Simulation summary

Compound, Space group, Case, Functional, Calculated Eg (direct) [eV]
Zn2Cd4S3Te3, No. 8, biaxially strained by +1% in the (001) plane, evGW0@r2SCAN, 1.248